With r²SCAN+rVV10, we obtain for orthorhombic SnZnN2 (No. 33) a cell volume per atom of 13.4 Å^3/atom. Calculations on RbK4AgSb2 (R-3m) with a learned potential, quasi-harmonic to first order, on a structure that the potential relaxed and DFT didn't yield an αL (directional avg., 300 K, ML potential) of 29.4 ×10⁻⁶ K⁻¹, a thermodynamic Grüneisen parameter at room temperature computed with a machine-learned interatomic potential of 1.39, a thermal pressure coefficient at room temperature from a machine-learning potential of 1.53 MPa/K, an a-axis CTE at room temperature (MLIP) of 34.0 ×10⁻⁶ K⁻¹, a MLIP-predicted axial thermal expansion coefficient αb at room temperature of 34.0 ×10⁻⁶ K⁻¹ and a thermal expansion coefficient along the c axis at room temperature from a machine-learned potential of 20.2 ×10⁻⁶ K⁻¹. With r²SCAN, we obtain for MgRh4Al3 (Im-3m) a minimum over directions of the r2SCAN phonon-limited resistivity ρ at room temperature of 2.72 μΩ cm, a maximum-to-minimum directional resistivity ratio from the r²SCAN functional of 1, a phonon-limited resistivity at 77 K from the Ziman formula (r2SCAN) of 0.29 μΩ cm, a phonon-limited (1/ρ)(dρ/dT) at room temperature from r2SCAN of 0.398 % per K, a Drude relaxation time at room temperature (r2SCAN) of 71.4 fs and a plasma energy ħω_p (r2SCAN) of 5.02 eV. Calculations on InAsO4 (I-4) with r²SCAN yield a D_calc of 3.73 g/cm^3, a decomposition energy ΔEd (compound minus competing phases) of 133 meV atom⁻¹ and an atomization energy per atom of 4.23 eV per atom. With phonons alone in r²SCAN, at 300 K, we obtain for Rh2CsP2 (No. 139) a r2SCAN electron mean free path at room temperature of 13.6 nm. With r²SCAN+rVV10, we obtain for ZnK4Sb2 (No. 166) a heat of formation of -0.54 eV per atom. With a model fitted to full electron-phonon transport (PBEsol, on bands fitted to HSE06's), we obtain for beta-GaSe (P63/mmc) (carriers: electrons) a maximum n-type power factor (direction-averaged, from a model fitted to full matrix elements) of 7.9 μW/(cm K²). Calculations on CsSnI3 (P4/mbm) with r²SCAN+rVV10 yield a conduction-band density of states effective mass of 0.33 m₀, an effective electron mass mn* in the direction of lowest mass of 0.05 m₀, an electron effective mass in the heaviest direction of 0.95 m₀, an energy separation to the next conduction band at the CBM of 0.29 eV, a m*_DOS,h of 0.07 m₀ and a minimum eigenvalue of the hole effective-mass tensor of 0.06 m₀.